TMS-silylated amorphous SiO₂ with 2.1 O-SiMe3 and 2.1 OH per nm², C atom (in C5H9N2, which has no bond to the surface; bonded to H, C and N; one of 2 alike) of reacted 1,3-dimethylimidazol-2-ylidene (turned into C5H9N2 (with H from the slab, with no bond to the surface)), coverage 0.69 per nm² / HSE06 ΔSCF on r²SCAN+rVV10 geometries (remark: its lab check passed, but had no case like this; one small patch, and a learned potential made the glass; the surface is metastable, as it has a lower form; other products may be lower) / BE(C 1s) relative to E_vac of the surface prior to adsorption (single-line experimental calibration) 291.88 eV
a-InZnO (In:Zn = 1:1), O atom (bonded to 1 In and 3 Zn; 2.93 Å from the defect) at an O vacancy holding one H (charge +1; as H on metal; the missing O was bonded to 1 In and 2 Zn; nearest metals Zn at 1.8 Å, Zn at 1.9 Å, In at 2.4 Å, In at 3.4 Å and Zn at 3.5 Å) / HSE06 on r²SCAN geometries (remark: such values missed their lab check; a learned potential made the glass) / C_Q (e²qQ/h) of ¹⁷O -1.93 MHz
amorphous In-Ga-Zn oxide (In:Ga:Zn = 4:1:1), In atom (bonded to 5 O at 2.10 to 2.21 Å), defect-free, quenched sample 5 / r²SCAN with semicore states (remark: such values missed their lab check, which had only other elements; a learned potential made the glass) / ¹¹⁵In C_Q 186 MHz
a-In–Ga–Zn–O with cation ratio In:Ga:Zn = 1:2:1, O atom (bonded to 1 In, 1 Ga and 1 Zn; 3.12 Å from the defect) at an O vacancy holding one H (charge -1; as H on metal; the missing O was bonded to 2 In and 1 Ga; nearest metals Zn at 1.6 Å, Ga at 1.7 Å, In at 2.3 Å, In at 2.5 Å and In at 3.7 Å) / r²SCAN (remark: not checked against measurements; a learned potential made the glass; metals trap two of the electrons, and in HSE06 such forms are almost never as stable as charge +1; without the cell's charged background, about 0.2 eV higher per unit of positive charge; with the core hole its sign may differ) / initial-state chemical shift of the O 1s binding energy from its mean in the defect-free film -0.30 eV / change in the atom's initial-state O 1s binding energy on introducing the defect 0.03 eV
amorphous In-Ga oxide (In:Ga = 3:1), O atom (of a hydroxyl; neighbours In at 2.08 Å (which has 5 O), In at 2.24 Å (6 O); H at 0.990 Å; 0.99 Å from the defect) at interstitial H (charge -1; as a hydroxyl; nearest metals In at 2.6 Å, In at 2.6 Å, In at 3.0 Å, In at 3.0 Å and Ga at 3.2 Å) / r²SCAN (remark: not checked against measurements; a learned potential made the glass; it may ionize in a larger cell; metals trap two of the electrons, and in HSE06 such forms are almost never as stable as charge +1; includes a lasting rearrangement of the glass; without the cell's charged background, about 0.2 eV higher per unit of positive charge; with the core hole its sign may differ) / initial-state chemical shift of the O 1s binding energy from its mean in the defect-free film 0.17 eV / change in the atom's initial-state O 1s binding energy on introducing the defect 0.72 eV
anatase TiO₂ (space group I4₁/amd), manganese incorporated on the titanium sublattice (Mn_Ti), charge -1, spin 2, about D2d symmetry, nucleus: Ti with 6 O at 1.92 to 2.02 Å, 3.02 Å from the atom with the most spin, mean of 4 alike / DD-PBE0 on HSE06 geometries (remark: not checked against measurements) / C_Q(⁴⁷Ti) -3.29 MHz
the reaction Rh(C2H4)2(acac)* + H* → Rh(C2H4)2* + Hacac* on Rh(111) precovered with 10.2 H per nm², 1.57 nm² cell, Hacac: acetylacetone (enol), acac: acetylacetonate / harmonic transition-state theory on rev-vdW-DF2 (remark: this method missed its lab check on clean surfaces' barriers; only an estimate, as no saddle converged; may be too fast, as any rise to the separated fragments isn't counted) / log10 of the forward rate constant in s⁻¹ at 200 °C, per site at unit coverages 3.9 / log10 of the forward rate constant in s⁻¹ at 300 °C, per site at unit coverages 6.0 / log10 of the forward rate constant in s⁻¹ at 400 °C, per site at unit coverages 7.4
saturated AlN(101̄0) with one Al–NH₂ bond per topmost Al and one N–H bond per topmost N, band of the antisymmetric Al-N stretch of NH bonded to three Al (one mode per cell) at the reacting site before the step N-H* + MoO2Cl2 → N-MoO2Cl* + HCl, 0.9 nm² cell / GGA-PBEsol (remark: less sure, as it couples to atoms that were held) / wave number (harmonic) 655 cm-1
initially bare Ir(100), after adsorbing 3.4 Cl per nm², 1.18 nm² cell / r²SCAN+rVV10 / broken backbonds per supercell 0
adsorbate-free Ru(0001), band of the antisymmetric Ti-N stretch of N bonded to two C, Ru and Ti (mixed with the skeletal bend at N bonded to two C, Ru and Ti; one mode per cell) at the reacting site after the step Ti(NMe2)4 → Ti(NMe2)3* + NMe2*, 1.0 nm² cell / rev-vdW-DF2 (remark: the product may have lower forms) / mean bond distance of the stretching bonds 2.044 Å
a-In–Ga–Zn–O with cation ratio In:Ga:Zn = 5:1:3, O atom (bonded to 2 In and 2 Zn; to 2 In and 1 Zn without the defect; 3.11 Å from the defect) at an O vacancy holding one H (charge +1; as H on metal; the missing O was bonded to 2 In and 2 Zn; nearest metals In at 1.9 Å, Zn at 2.0 Å, Zn at 2.4 Å, In at 2.6 Å and Ga at 3.5 Å) / HSE06 on r²SCAN geometries (remark: such values missed their lab check; a learned potential made the glass; the sign means little, as η is near 1) / C_Q (e²qQ/h) of ¹⁷O -2.83 MHz
clean (0001) surface of β-Si₃N₄, surface N atom (bonded to 3 Si, and to Hf of the adsorbate; level with the adsorbate-free surface's top heavy atom) beside reacted HfCp(NMe2)3 (split into C11H22HfN3 (on N and Si) and H (on N)), coverage 0.67 per nm² / HSE06 ΔSCF on r²SCAN+rVV10 geometries (remark: its lab check passed, but had no case like this; the surface is metastable, as it has a lower form; other products may be lower) / BE(N 1s) relative to E_vac of the surface prior to adsorption (single-line experimental calibration) 402.71 eV / N 1s binding energy shift relative to the substrate peak 0.05 eV
Re (space group P6₃/mmc), V replacing Re at the I_2 fault, (0001) plane, / r²SCAN / vanadium Bader net charge at the nearest site to the fault plane 1.07 e / distance between vanadium and its closest atom, for V on the site nearest the fault plane 2.716 Å / Bader charge of V far from the fault 1.09 e / nearest-neighbor distance of V far from the fault 2.732 Å / V_rel (far from the fault) -0.8 Å3
the reaction PF2O* → PFO* + F* on Pt(111) / optB88-vdW//rev-vdW-DF2 (remark: not checked against measurements) / ΔE_r (each adsorbed species calculated separately) 1.09 eV
single Mo adatom on Mn-substituted Cu(111) (Mn in 1/4 of the top layer) / GGA-PBEsol (remark: functionals disagree on its spin; the added element's arrangement is assumed) / d_min(adatom–Mn) at the lowest-energy adsorption site 1.91 Å / height h at the preferred adsorption site, above the top atom of the clean surface 1.48 Å / Bader charge at the preferred adsorption site 0.34 e / magnitude of the adatom's Hirshfeld magnetic moment (spin only) at the lowest-energy site 0.90 Bohr magnetons
gas-phase abstraction Rh(EtCp)(CO)2 + H → Rh(cyclo[C(CH2CH2)CHCHCHCH])(CO)2 + H2 / PW6B95-D3(BJ)//ωB97X-D3(BJ) (remark: the same calculation in ωB97M-V missed its lab check on activation energies) / H(TS) − H(separated reactants) at 298 K on the doublet (S = 1/2) surface 32.3 kJ mol⁻¹
gaseous Ti(CH3O)3Cl / ωB97X-D3(BJ) / total dipole moment 4.28 D
a-HfO₂/a-In₃GaZn₂O₈ stack, O vacancy with added NH (charge +2; 0.4 Å into the amorphous In3GaZn2O8 from the interface; nearest its centre are H at 1.7 Å, N at 1.7 Å and O at 1.9 Å) in a stack / PBEsol on HSE06 geometries (remark: atoms' shifts narrowly missed their lab check; one small model of the interface; includes a wider rearrangement of the stack; the passivant doesn't stay bonded at the defect; a lower structure may be missing) / defect-induced initial-state O 1s CLS of a single atom at 3.7 Å from the centre of the defect 0.19 eV / defect-induced initial-state In 3d CLS of a single atom at 3.8 Å from the centre of the defect 0.24 eV / defect-induced initial-state O 1s CLS of a single atom at 3.9 Å from the centre of the defect 0.32 eV / defect-induced initial-state Zn 2p CLS of a single atom at 3.9 Å from the centre of the defect 0.33 eV / defect-induced initial-state Zn 2p CLS of a single atom at 4.5 Å from the centre of the defect 0.26 eV
reaction HfH(cyclo[CCHCHCHCH])Cl* → HfHCl* + cyclo[CCHCHCHCH]* on Hf/N-terminated HfN(100) / optB88-vdW//rev-vdW-DF2 (remark: this method puts whole depositions too far uphill) / ΔE_r (each adsorbed species calculated separately) 1.45 eV
a shorted capacitor of wurtzite Al0.86Sc0.14N (0001) between N-ended VN(111) electrodes, 8 cation planes thick, ordered alloy with zigzag chains of the rarer cation, rock-salt VN strained to fit the film, abrupt single-domain model / r²SCAN+rVV10 (remark: not checked against measurements; an electrode reconstructed) / out-of-plane zero-field polarization of the structure at the film center, relative to the layered hexagonal phase 123.6 μC cm⁻² / electric displacement at the centre of the film 124.1 μC cm⁻² / out-of-plane strain ε_zz in the middle of the film (vs. bulk at the same in-plane lattice constants) 0.0 %
cleavage of the Ti–O bond by H₂O₂ (O–O bond retained) in water for the Ti(OH)₃-OTi(OH)₃ cluster model of TiO₂, 3 further explicit waters, etchant at 1 mol/L, a path on which the metal first binds the new group / r²SCAN-D4/SMD//B3LYP-D4 (remark: this method missed its lab check; includes the metal's uptake of water; the metal may hold too few waters; forms with a further bridge, which can be much lower, were left out) / Gibbs free energy of the reactant complex relative to the separated reactants at 25 °C -5.7 kJ mol⁻¹ / Gibbs energy of activation Δ‡G for TS1 measured from the isolated reactants (formation of the Ti-O bond, 25 °C) -2.3 kJ mol⁻¹ / G_rel of the 1st intermediate (intact bond, new metal-bound group other than H2O, T = 25 °C, referenced to separated reactants) -10.1 kJ mol⁻¹ / TS2 free energy referenced to the free reactants (H-transfer step, T = 25 °C) -11.3 kJ mol⁻¹ / G(INT2) − G(separated reactants) at 25 °C (bond intact, new non-aqua ligand on the metal) -32.9 kJ mol⁻¹ / G_rel of the 3rd TS (H transfer, T = 25 °C, zero at separated reactants) -39.4 kJ mol⁻¹
bare Si(100), with buckled dimers (p(2×2)), band of the C-H stretch of CH bonded to two C and Hf (5 modes per cell) at the reacting site after the step HfCp(NMe2)3 → Hf(C5H5)(NMe2)2* + NMe2*, 1.2 nm² cell / rev-vdW-DF2 (remark: the product may have lower forms) / intensity-weighted mean harmonic frequency 3074 cm-1
first intermediate in the aqueous cleavage of the Si-O bond of Si(OSiH3)(OH)2-OH (a cluster model of SiO2) by F⁻ with NH4⁺, 3 further explicit waters, etchant at 1 mol/L, its parts already together, associative path; at this point: adduct / ωB97M-V/SMD//B3LYP-D4 / Wiberg bond index of the Si–O bond to the leaving group 0.63 / central Si atomic charge (IAO) 1.90 e / IAO atomic charge on the departing O atom -0.86 e / Si-F WBO (newly formed bond) 0.47
amorphous SiOₓ with x = 1.5 (modelled as Si44O66), reaction Si-Si + H2 → Si-H + H-Si of one molecule with one Si-Si bond, at one 2.34 Å bond picked as typical, with the attacked Si bonded to 2 O and 2 Si, and the leaving Si to 4 Si at angles of 96°, 97° and 104° to the bond / r²SCAN+rVV10 (remark: the glass is a bond-switching model) / change in zero-point energy on forming the prereaction complex from the gas-phase molecule and the empty glass 0.15 eV / zero-point vibrational energy correction to the reaction energy (isolated molecule and bare glass as reactants) 0.18 eV